First-principles data

[PBEsol on HSE06 geometries] wurtzite aluminium nitride (P63mc), defect pair of silicon substituting for aluminum and beryllium substituting for aluminum (Si_Al–Be_Al), charge +1, spin 1/2, about Cs symmetry, nucleus: Al with 4 N at 1.89 to 1.90 Å, 2.84 Å from the atom with the most spin (remark: the isotropic part lacks core polarization): ²⁷Al isotropic hyperfine coupling constant = 7.67 MHz, ²⁷Al anisotropic hyperfine constant b (A∥ = a + 2b) = 0.47 MHz
[HSE06 hybrid DFT] α-Al2O3 (R-3c), C on O's site next to Ge on Al's site, charge +1, spin 1, about C1 symmetry, nucleus: Al with 5 O at 1.84 to 1.97 Å and 1 C at 1.98 Å, 1.98 Å from the atom with the most spin (remark: the isotropic part lacks core polarization): ²⁷Al isotropic hyperfine coupling constant = 17.5 MHz, ²⁷Al anisotropic hyperfine constant b (A∥ = a + 2b) = 5.18 MHz